| Compound | Case | Theory | Remark | Log10 of the net rate per site in s⁻¹, ignoring competing reactions (150 °C) | Log10 of the net rate per site in s⁻¹, ignoring competing reactions (250 °C) | Log10 of the net rate per site in s⁻¹, ignoring competing reactions (350 °C) |
|---|---|---|---|---|---|---|
| W(110) (clean surface) | reaction Mo(NtBu)2(NMe2)2 → Mo(NtBu)(NMe2)2* + NtBu* (Mo(NtBu)2(NMe2)2 = bis(tert-butylimido)bis(dimethylamido)molybdenum) at a full inhibitor layer of butanethiol (bound by BuSH → C4H9S* + ½ H2; 6.1 per nm²), 1.48 nm² cell, gas at 10 Pa | transition-state theory on r2SCAN+rVV10 | not checked against measurements; a surface atom is drawn up, over an unknown barrier; from a constrained structure, not a true saddle; the final products' energy is unknown; the top may be a constrained point on the way into the layer; with estimated vibrations | -114.5 | -93.9 | -79.9 |